Computed values

DFT-r2SCAN run on monoclinic Bi5In2O12 in C2/m finished: single-crystal elastic constant C44 = 21.2 GPa, single-crystal elastic constant C25 = -0.7 GPa
DFT-r2SCAN run on tetragonal Ta3RhIr2 in P4/mmm, 193Ir Mössbauer spectrum finished: Ir quadrupole splitting = 0.05 mm/s
DFT-r2SCAN run on monoclinic Sr6ON2F3 in C2/m finished: nearest-neighbour bond length d(Sr–F) = 2.49 angstrom, nearest-neighbour bond length d(Sr–O) = 2.55 angstrom, nearest-neighbour bond length d(Sr–N) = 2.57 angstrom
DFT-r2SCAN run on tetragonal YOs2Si2 in I4/mmm finished: electric field gradient V_zz at Os = 18.4 ×10²¹ V/m², osmium electric field gradient (EFG) asymmetry parameter = 0.00, magnitude of e²qQ/h at the Os site = 382 MHz, highest Os NQR frequency = 191 MHz
DFT-r2SCAN run on tetragonal Sr2Pt3AuGe4 in P-4m2 finished: electric field gradient V_zz at Au = 7.58 ×10²¹ V/m², gold electric field gradient (EFG) asymmetry parameter = 0.00
DFT-r2SCAN run on monoclinic Cu2CdGeSe3S in Cm finished: polaron-renormalized hole effective mass = 0.62 m₀
HSE06+SOC run on GeIr2Se5 in P2/m finished: S (undoped, τ ∝ 1/DOS, 600 K) = -847 μV K⁻¹
DFT-r2SCAN run on orthorhombic Hf2TiIr2In3 in Amm2 finished: electric field gradient V_zz at Ir = 19.1 ×10²¹ V/m², iridium electric field gradient (EFG) asymmetry parameter = 0.27, magnitude of e²qQ/h at the Ir site = 376 MHz, highest Ir NQR frequency = 190 MHz